First-principles data

Crystal & Case & Theory & Remark & Transition-state energy relative to the gas-phase reactant [eV] \\
\hline
surface reaction SiH4_ads → SiH3_ads + H_ads on Ir(211) with 14.6 × 10¹⁴ cm⁻² of preadsorbed F & surface cell area 1.09 nm² & rev-vdW-DF2 & this method missed its lab check on clean surfaces' barriers; the layer has a lower arrangement that the search missed; counts from the reactant's rearranged layer; the top may be too high, as its layer is in a higher form than the reactant's; the barrier may be too low, as DFT didn't follow the whole path; any barrier to entering the layer is left out & 0.11 \\
reaction RuCp2* → Ru(Cp)* + (Cp)* on Ru(10-15) precovered with 11.8 H per nm² & surface cell area 1.69 nm² & rev-vdW-DF2 & this method missed its lab check on clean surfaces' barriers & -2.13 \\
CH3OH* → CH3* + OH* over Mo(321) precovered with acetylacetonate at 1.8 nm⁻² & 1.67 nm² cell, acac: acetylacetonate & RPBE//rev-vdW-DF2 & the layer has a lower arrangement that the search missed; the program warned about an electronic state; any barrier to entering the layer is left out & 0.41 \\
reaction Rh(C2H4)2(acac)* → Rh(C2H4)2* + acac* on Rh(211) precovered with 7.9 O per nm² & 1.78 nm² cell, acac: acetylacetonate & RPBE//rev-vdW-DF2 & the barrier may be too high, as the path starts above the reactants' lowest state; the saddle has no imaginary mode on a rigid slab; the layer rearranges into a higher form than its reference, and a lower one may exist; any barrier to entering the layer is left out; DFT didn't follow the whole path & 2.89 \\